Simulation summary

According to PET-OMAD-S (machine-learned potential), TaWN (P3m1, no. 156) has a C44 of 98.89 GPa, a VRH Poisson's ratio of 0.364, a longitudinal acoustic velocity (polycrystalline average) of 5.044 km s⁻¹, a polycrystalline shear wave velocity of 2.330 km s⁻¹ and a Debye temperature (elastic) of 336.2 K.

At the DFT (PBE) level, CoCu3 (R-3m, no. 166) shows a cell volume per atom of 12 Å3/atom.

At the DFT (PBEsol) level, GaAlN2 (P3m1, no. 156) (-2% biaxial strain in the (0001) plane) (remark: without LO-TO splitting) shows a maximum zone-center phonon frequency (no LO-TO splitting) of 718 1/cm.

According to PET-OMat-S (machine-learned potential), PdSi (P213) has a polycrystalline shear modulus in the Voigt-Reuss-Hill approximation of 15.25 GPa, a modulus of elasticity (Hill average) of 44.12 GPa, a C11 of 150.3 GPa, a C12 of 132.3 GPa and a C44 of 21.69 GPa.